Calculated properties

formula  symmetry  theory  volume [Å³/atom]
rhombohedral O1 Sc2 Zn1  R-3m, #166  r²SCAN  15.2